Calculated properties

1. rutile (titanium dioxide), Br substituting for O, 6.25% Br doping: r²SCAN lattice constant a 4.835 Å, lattice constant c 2.983 Å, mean distance from the doped site to its 3 nearest neighbours 2.499 Å, change in volume per atom 10.97 %
2. LaPdPb in P31m, In substituting for Pb, 1-in-9 replacement: r²SCAN lattice constant a 7.833 Å, lattice constant c 4.214 Å, mean distance from the doped site to its 4 nearest neighbours 2.891 Å, change in volume per atom -0.513 %
3. W₃MoCrN₅ in P3m1: r²SCAN lattice constant a 2.834 Å, lattice constant c 14.05 Å
4. LiInP₂O₇ (lithium indium diphosphate) in P2₁: HSE06 lattice constant a 4.950 Å, lattice constant b 7.078 Å, lattice constant c 8.514 Å
5. PtAgBi2 in P-3m1: r²SCAN lattice constant a 4.460 Å, lattice constant c 5.707 Å, density 12.18 g/cm³, mean distance to the nearest neighbour 2.851 Å, mean distance from Ag to its 8 nearest neighbours 2.999 Å
6. TaMo2ReSe8 in Pmm2, Sb substituting for Mo (site 2 of 2), 1 in 4: r²SCAN+rVV10 lattice constant a 3.402 Å, lattice constant b 12.74 Å, lattice constant c 5.927 Å, mean distance from the doped site to its 6 nearest neighbours 2.685 Å, change in volume per atom 3.777 %
7. MoNiCu2 in P4mm, Co substituting for Ni, 1 in 8: r²SCAN lattice constant a 2.595 Å, lattice constant c 7.270 Å, mean distance from the doped site to its 12 nearest neighbours 2.570 Å, change in volume per atom 0.240 %
8. SrCuAs in P6₃/mmc, Pd substituting for Cu, 1-in-8 replacement: r²SCAN lattice constant a 4.247 Å, lattice constant c 8.639 Å, mean distance from the doped site to its 3 nearest neighbours 2.520 Å, change in volume per atom 0.849 %